Computed values

| Formula | Symmetry | System | Functional | Remark | net spin moment [μ_B/atom] |
|---|---|---|---|---|---|
| Ca2YFe3O8 | P4/mmm | - | PBEsol | - | 0.7 |
| NiGaF5 | Immm | - | PBEsol+U | - | 0.3 |
| MgV2O5 | Cmcm | +3.38% shear strain between [001] and [100] | B3PW91 | - | 0.2 |
| Cu2VAlO4 | P-3m1 | - | PBEsol+SOC | - | 0.2 |
| MnCuS2 | R-3m | same cell size and shape as MnPdS2 | r²SCAN | doubtful: it relaxed to a cell whose proportions differ from the given one's by over 8% | 1.0 |
| TiFe2Zn | P4/mmm | same cell size and shape as TiFe2Cd | r²SCAN | doubtful | 1.0 |
| Fe2Au3Ge | P63/mmc | same cell size and shape as Fe2Cu3Ge | rev-vdW-DF2 | - | 0.8 |
| C6H23N3NiO7Te | P-1 | - | PBEsol+SOC | - | 0.0 |
| LiMnS2 | C2/m | pressure: 6 GPa | PBEsol | - | 0.0 |
| FeCo2Cd | P4/mmm | - | PBEsol | - | 1.4 |
| CoNiSn | F-43m | - | LDA | not the ground state | 0.4 |
| KUCuS3 | Cmcm | under uniaxial strain of +0.5% in the [001] direction | BEEF-vdW | - | 0.3 |
| TiAlO3 | R-3 | - | r²SCAN | - | 0.2 |
| Co2Pt4AuCu | P4mm | +3% biaxial strain in the (110) plane | PBEsol | - | 0.6 |
| NiWO4 (nickel tungsten oxide) | P2/c | -2% (010) biaxial strain | PBEsol | - | 0.3 |
| CrPb | P21 | - | PBEsol | - | 0.0 |
| VSn4Te10 | P-3m1 | - | LDA | - | 0.1 |
| Mn7CuO8 | P4/mmm | - | LDA | not the ground state | 2.1 |
| InCdCrBr6 | P312 | - | r²SCAN | - | 0.3 |
| NiTa2Br12 | P-1 | - | r²SCAN | - | 0.1 |
| Ti2CoAu | P4/mmm | - | HSE06 | - | 0.5 |
| LaNi2S4 | I41/a | spins alternating (001) planes | optB88-vdW | - | 0.0 |
| NbMn2Ga | Fm-3m | spins antiparallel between neighbouring (110) planes | HSE12 | - | 0.0 |
| LiLa2RuO6 | C2/m | -3.6% biaxial strain in the (001) plane, other dimensions held | HLE16 | - | 0.3 |
| CrBi3Se6S2 | C2/m | - | mBEEF | - | 0.2 |
| MnFe | P6mm | - | PBEsol | doubtful | 0.1 |
| VPtGa | Cmcm | - | PBEsol | - | 0.0 |
| HfZnMn | I4mm | - | TM | - | 0.0 |
| CrIr5 | Cmmm | up-up-down magnetic order | WC | - | 0.0 |
| VZrPtS6 | P3m1 | - | LDA | - | 0.1 |
| BaMnOsO6 | P312 | -4.5% biaxial strain in the (0001) plane | PBEsol | doubtful | 0.1 |
| Ti4NbCo5 | P4/mmm | pressure: 4 GPa | PBEsol | doubtful | 0.2 |